DFT results

With LAK with a full core hole on r2SCAN geometries, we obtain for an O atom (neighbours Ga at 1.83 Å (which has 4 O), Ga at 1.87 Å (4 O), Zn at 2.00 Å (4 O)) in amorphous Ga-Zn oxide (Ga:Zn = 2:1) (defect-free, quenched sample 5, 1 eV broadening, energy scale calibrated to ZnO's measured peak) (remark: such values missed their lab check; a learned potential made the glass) a X-ray absorption onset E_onset at the O K edge (0.25 Mb criterion) of 532.59 eV, a spectral centroid Ec of the oxygen K-edge absorption in the range 528 to 548 eV of 538.46 eV, an O K-edge XAS peak position (1st of 4 peaks) of 535.8 eV, a position of the 2nd of 4 oxygen K-edge absorption peaks of 537.8 eV, an O K-edge XANES peak position (peak 3 of 4) of 541.0 eV and an energy position of peak 4 of 4 in the O K-edge X-ray absorption near-edge structure of 546.3 eV.
Calculations on an O atom (neighbours Zn at 1.89 Å (which has 4 O), In at 2.20 Å (3 O), In at 2.21 Å (6 O), In at 2.25 Å (6 O); 3.64 Å from the defect) at an O vacancy holding one H (charge 0; as H on metal; the missing O was bonded to 2 In and 1 Zn; nearest metals Zn at 1.9 Å, In at 1.9 Å, In at 2.9 Å, In at 2.9 Å and Ga at 3.2 Å) in amorphous InGaZnO_x (In/Ga/Zn molar ratio 4/2/3) with HSE06 on r2SCAN geometries (remark: not checked against measurements; a learned potential made the glass; this form is never the stable one in HSE06) yield a contact hyperfine parameter for O-17 of -50.2 MHz, a ¹⁷O hyperfine principal value (smallest in magnitude) of -35.1 MHz, a ¹⁷O hyperfine coupling Ayy (intermediate-magnitude principal value) of -35.2 MHz and a ¹⁷O hyperfine principal value (largest in magnitude) of -80.5 MHz.
With r2SCAN+rVV10, we obtain for the etch step COF2(g) → COF (on 1 Al and 1 O) + F (on 1 Al), with the surface's O-Al parted (COF2 breaking its C-F bond) on pristine amorphous Al2O3 (1.11 nm² cell) (remark: one patch of a glass that a learned potential made; the path starts from an adduct; the saddle covers only a later part of the step) a zero-point energy correction to the barrier relative to the adsorbed reactant of -0.02 eV.
With ωB97X-D3(BJ), we obtain for the gas-phase protonolysis TS for GeCl(OH)3 + H2O → Ge(OH)4 + HCl (singlet path) an interatomic distance R(H-Cl) of the incipient bond of 1.89 Å and a Mayer bond order of the forming H-Cl bond of 0.25.
Calculations on a shorted capacitor of tetragonal (P4mm) PbZr0.5Ti0.5O3 (001) between TiC(001) electrodes (17 cation planes thick, ending in (Zr,Ti)O2, ordered alloy, rock-salt TiC strained to fit the film, abrupt single-domain model) with r2SCAN+rVV10 (remark: not checked against measurements; the electrode is strained by up to 7.7%; carriers spilled into the film in r2SCAN+rVV10, so barriers and fields reflect a pinned band edge, not the interface) yield an out-of-plane electric field Ez inside the film (negative if antiparallel to P) of -3.8 MV/cm.
With rev-vdW-DF2, we obtain for 1,3-cyclohexadiene on PF3-precovered Ru(0001), 2.9 PF3 per nm² (1.02 nm² cell, chd: 1,3-cyclohexadiene) a shortest interfacial C–Ru bond, adsorbate C to surface Ru of 2.18 Å, a shortest interfacial H–Ru bond, adsorbate H to surface Ru of 1.89 Å, a longest C-C bond length in the adsorbate of 1.53 Å and an internal C-H bond length of the adsorbate of 1.16 Å.
Calculations on the surface step NH3* + Cl* → NH2* + HCl* on an Ir(111) slab carrying 7.8 preadsorbed Cl atoms per nm² (1.03 nm² cell) with harmonic transition-state theory on RPBE//rev-vdW-DF2 (remark: the layer rearranges into a higher form than its reference, and a lower one may exist; the barrier may be too high, as the path starts above the reactants' lowest state; the search may have missed a lower arrangement of the layer) yield a log10(kf/s⁻¹) at 200 °C, per site at unit coverages of 3.4, a log10(kf/s⁻¹) at 300 °C, per site at unit coverages of 5.5, a log10(kf/s⁻¹) at 400 °C, per site at unit coverages of 7.0 and a log10 of the reverse reaction rate per site in s⁻¹ at unit coverages and 300 °C of 11.9.
Calculations on a copper-on-zinc substitution in sphalerite (zinc sulfide) (with the pure elements as reservoirs) with r2SCAN with HSE06 band edges (remark: not checked against measurements) yield a formation energy with the Fermi level at midgap of 1.49 eV and a defect charge state q (EF at midgap) of -1 e.